Calculated properties

formula, case, functional, remark, electron barrier shift (positive for an increase in effective work function) [eV]
O vacancy in an Mo(110)–a-Al2O3–Mo(110) sandwich containing 6.2 surplus O atoms per nm², "1.2 Å from the electrode's outer plane at interface 2, at a site bonded to 1 Al + 3 Mo, 8.9×10¹³ per cm²", HSE06, one site in one model; only its sign was checked against measurements, -0.05
aluminum on hafnium's site in a stack of monoclinic HfO2(001) sandwiched between TiN(111) electrodes, "3.1 Å from the electrode's outer plane at interface 1, in the monoclinic HfO2, at a site bonded to 6 O, 6.3×10¹³ per cm²", LAK, one site in one model; only its sign was checked against measurements, 0.01
C_O in orthorhombic Hf0.5Zr0.5O2 between TiN(111) electrodes with 5.6 extra O per nm², "1.4 Å from the electrode's outer plane at interface 1, at a site bonded to 2 Hf + 3 Ti, 6.3×10¹³ per cm²", PBEsol, one site in one model; the oxide holds a little charge at the Fermi level; only its sign was checked against measurements, 0.11
interstitial O in a stack of monoclinic HfO2(010) between Mo(110) electrodes with 5.6 more O per nm², "3.3 Å inside the electrode from interface 1, 9.4×10¹³ per cm²", LAK, one site in one model; only its sign was checked against measurements, 0.01
oxygen vacancy in an Pt(111)/m-HfO2(010)/Pt(111) electrode stack, "2.1 Å from the electrode's outer plane at interface 2, at a site bonded to 3 Hf + 1 Pt, 9.4×10¹³ per cm²", HSE06, one site in one model; run without spin; only its sign was checked against measurements, -0.36
interstitial H in a stack of monoclinic HfO2(010) between W(110) electrodes with 5.6 more O per nm², "3.3 Å inside the electrode from interface 1, 9.4×10¹³ per cm²", PBEsol, one site in one model; only its sign was checked against measurements, 0.00
carbon on oxygen's site in a stack of monoclinic ZrO2(010) sandwiched between TiN(001) electrodes, "3.1 Å from the electrode's outer plane at interface 1, in the monoclinic ZrO2, at a site bonded to 1 Ti + 2 Zr, 9.2×10¹³ per cm²", LAK, one site in one model; the defect moves or rebonds away from this site; includes a wider rearrangement of the stack; another form of the defect shifts it differently; only its sign was checked against measurements, 0.37
"Al in place of Ta in the a-HfO2 stack between TaN(001) electrodes, with an added 4.8 O/nm²", "in the electrode's outer plane at interface 1, at a site bonded to 5 N + 1 O, 8.0×10¹³ per cm²", HSE06, one site in one model; only its sign was checked against measurements, 0.01
lanthanum substituted for hafnium in a stack of orthorhombic Hf0.5Zr0.5O2 sandwiched between tungsten (001) electrodes, "2.4 Å from the electrode's outer plane at interface 1, at a site bonded to 6 O, 7.5×10¹³ per cm²", PBEsol, one site in one model; includes another atom's leaving its site; the oxide holds a little charge at the Fermi level; only its sign was checked against measurements, 0.06